First-principles data

Mo diffusion in bulk hcp Ru
functional: PBEsol
remark: the same calculation in r2SCAN missed its lab check
activation energy including any defect formation: 5.55 eV

B diffusion along the Σ13 (510)[001] symmetric tilt grain boundary in bcc Mo
functional: r²SCAN
remark: this method missed its lab check
activation energy including any defect formation (along [001]): 2.80 eV
activation energy including any defect formation (along [1-50]): 3.85 eV
activation energy in the easiest direction minus the bulk's: 1.52 eV
activation energy in the easiest direction minus the bulk's, plus the segregation energy: -2.44 eV